DFT results

formula  space group  system  method  remark  result
zinc-blende BP  -  tungsten at the boron position, charge state q = 0, spin S = 1/2, defect density 1×10²⁰ cm⁻³  r2SCAN + T-matrix and Boltzmann transport  this method missed its lab check; leaves out scattering by the defect's spin or reorientation; rough, as its electronic state depends on the k-points; the force constants are rough; sensitive to a small gap between the defect's levels  reduction of the lattice thermal conductivity at 300 K 78 %; added thermal resistivity at 300 K 7.5 m K/kW
AsGa  -  hafnium at the gallium position, charge state q = 0, spin S = 1/2, defect density 1×10²⁰ cm⁻³  r2SCAN + T-matrix and Boltzmann transport  this method missed its lab check; leaves out scattering by the defect's spin or reorientation; the force constants are rough; sensitive to a small gap between the defect's levels  reduction of the lattice thermal conductivity at 300 K 50 %; added thermal resistivity at 300 K 23 m K/kW
AlSb  -  zirconium at the aluminum position, charge state +1, free-carrier scattering neglected, defect concentration 1 × 10²⁰ cm⁻³  PBEsol (partly with r2SCAN force constants) + T-matrix and Boltzmann transport  the same calculation in r2SCAN missed its lab check on dopants that give free carriers; the defect's scattering is probably a little low  reduction of the lattice thermal conductivity at 300 K 61 %; added thermal resistivity at 300 K 38 m K/kW
sapphire (Al2O3)  -  hafnium at the aluminum position, -1 charge state, 1 × 10²⁰ defects per cm³, excluding scattering by free carriers, isotropic average  HSE06 (partly with r2SCAN force constants) + T-matrix and Boltzmann transport  the same calculation in r2SCAN missed its lab check on dopants that give free carriers; the defect's scattering is probably a little low; may not be converged in the phonon mesh  reduction of the lattice thermal conductivity at 300 K 40 %; added thermal resistivity at 300 K 18 m K/kW
4H-CSi  -  lanthanum at the carbon position, 4H, h-site C, charge +2, 1 unpaired electron, La off-site, no free-carrier scattering, 1×10²⁰ cm⁻³, direction-averaged  HSE06 (partly with r2SCAN force constants) + T-matrix and Boltzmann transport  the same calculation in r2SCAN missed its lab check on dopants that give free carriers; the defect's scattering is probably a little low; leaves out scattering by the defect's spin or reorientation; from a small supercell, whose images affect the defect strongly  reduction of the lattice thermal conductivity at 300 K 75 %; added thermal resistivity at 300 K 6.3 m K/kW
wurtzite GaN  P63mc  Bi on Ga's site, charge +2, no free-carrier scattering, 1e20 defects/cm³, averaged over directions  PBEsol (partly with r2SCAN force constants) + T-matrix and Boltzmann transport  the same calculation in r2SCAN missed its lab check on dopants that give free carriers; the defect's scattering is probably a little low; from a small supercell, whose images affect the defect strongly  reduction of the lattice thermal conductivity at 300 K 61 %; added thermal resistivity at 300 K 7.1 m K/kW
GaSb  -  cobalt at the gallium position, defect charge -1, spin moment 3 μB, concentration 1·10²⁰ cm⁻³, neglecting scattering by free electrons and holes  r2SCAN + T-matrix and Boltzmann transport  this method missed its lab check on dopants that give free carriers; the defect's scattering is probably a little low; leaves out scattering by the defect's spin or reorientation  reduction of the lattice thermal conductivity at 300 K 19 %; added thermal resistivity at 300 K 6.4 m K/kW
TeZn  -  antimony at the zinc position, charge state +1, free-carrier scattering neglected, defect concentration 1 × 10²⁰ cm⁻³  r2SCAN + T-matrix and Boltzmann transport  this method missed its lab check on dopants that give free carriers; the defect's scattering is probably a little low  reduction of the lattice thermal conductivity at 300 K 59 %; added thermal resistivity at 300 K 80 m K/kW
monoclinic HfO2  P21/c  N on O's site, threefold O site, charge +4, 1 unpaired electron, N relaxed off the site, like an interstitial beside a vacancy, no free-carrier scattering, 1e20 defects/cm³, averaged over directions  r2SCAN + T-matrix and Boltzmann transport  this method missed its lab check on dopants that give free carriers; the defect's scattering is probably a little low; leaves out scattering by the defect's spin or reorientation; the host's anharmonic force constants fit less well than usual  reduction of the lattice thermal conductivity at 300 K 27 %; added thermal resistivity at 300 K 28 m K/kW
AlN  -  silver at the aluminum position, charge state +1, 3 unpaired electrons, free-carrier scattering neglected, defect concentration 1 × 10²⁰ cm⁻³, directionally averaged  PBEsol (partly with r2SCAN force constants) + T-matrix and Boltzmann transport  the same calculation in r2SCAN missed its lab check on dopants that give free carriers; the defect's scattering is probably a little low; leaves out scattering by the defect's spin or reorientation; from a small supercell, whose images affect the defect strongly  reduction of the lattice thermal conductivity at 300 K 64 %; added thermal resistivity at 300 K 5.7 m K/kW
zinc-blende ZnSe  F-43m  As on Se's site, charge -1, no free-carrier scattering, 1e20 defects/cm³  PBEsol (partly with r2SCAN force constants) + T-matrix and Boltzmann transport  the same calculation in r2SCAN missed its lab check on dopants that give free carriers; the defect's scattering is probably a little low; the change in the bonds probably reaches beyond the atoms calculated  reduction of the lattice thermal conductivity at 300 K 4.6 %; added thermal resistivity at 300 K 2.6 m K/kW
β-N4Si3  -  phosphorus at an interstitial site, q = +2, spin 1/2, defects at 1×10²⁶ m⁻³, phonon-electron scattering omitted, mean over crystal directions  r2SCAN + T-matrix and Boltzmann transport  this method missed its lab check on dopants that give free carriers; the defect's scattering is probably a little low; leaves out scattering by the defect's spin or reorientation; this method makes the pure crystal's conductivity far too high; a defect's relative effect may be much too large  reduction of the lattice thermal conductivity at 300 K 50 %
Ge  -  substitutional iridium, charge state -1, free-carrier scattering neglected, defect concentration 1 × 10²⁰ cm⁻³  HSE06 (partly with r2SCAN force constants) + T-matrix and Boltzmann transport  the same calculation in r2SCAN missed its lab check on dopants that give free carriers; rough, as its electronic state depends on the k-points; rough, as an atom is too loosely held to be harmonic; the force constants are rough  reduction of the lattice thermal conductivity at 300 K 73 %; added thermal resistivity at 300 K 41 m K/kW